monoclinic ZrO$_{2}$ in No. 14, Tc atom occupying a Zr lattice site (Tc$_{Zr}$), net spin 1 μB at charge +2 and 2 μB at charge +1 by HSE06 + one-dimensional multiphonon theory (remark: the host also self-traps holes; such values missed their lab check badly, and real capture can be far faster) => direct nonradiative multiphonon hole capture cross section at room temperature, initial charge state +1 4.3e-18 cm², direct nonradiative multiphonon hole capture cross section at T = 150 K, initial charge state +1 7.2e-19 cm², direct nonradiative multiphonon hole capture cross section at T = 450 K, initial charge state +1 9.7e-18 cm², C$_{p}$ (300 K, direct multiphonon capture, defect charge q = +1 before capture) 2.8e-11 cm³/s, activation energy of the hole capture cross section near 300 K for charge state +1 0.06 eV
SiH$_{2}$CH$_{3}$ on Co/Si-terminated CoSi(100) with 6.8 preadsorbed CH$_{3}$ per nm², 1.17 nm² cell by rev-vdW-DF2 (remark: the layer rearranges into a higher form than its reference, and a lower one may exist) => shortest Si–Co bond length between adsorbate and surface 2.28 Å, shortest adsorbate-surface Si-Si bond length 2.71 Å, shortest H–Co bond length between adsorbate and surface 1.57 Å, r(C–H) within the adsorbate 1.10 Å, r(C–Si) within the adsorbate 1.90 Å, largest Si-H bond length inside the adsorbate 1.72 Å